Simulation summary

1. K3ZrNb2O9 (P-3m1), neutral K vacancy (V_K) (site 1 of 2), relative to the pure elements, supercell of 30 atoms: MACE-MPA-0 (machine-learned potential) formation enthalpy 4.68 eV
2. YZrAs (P4/nmm), (1 0 0) surface, slab thickness = 10.2 Å: AM05 (remark: doubtful: it includes the strain energy of another functional's geometry) specific surface energy 1.61 J m-2
3. ordered In0.8Al0.2P0.4As0.6 (Imm2), neutral In on the As site (In_As) (site 3 of 3), relative to the pure elements, supercell of 30 atoms: DFT-PBEsol formation enthalpy 2.78 eV
4. L21 Ni2MnSn, (1 1 0) surface, slab thickness = 6.3 Å: DFT-PBEsol electronic DOS in a window of about ±0.2 eV centered on the Fermi energy 0.587 states/eV per atom, spin polarization near EF -18.10 %, largest atomic spin magnetic moment 3.773 Bohr magnetons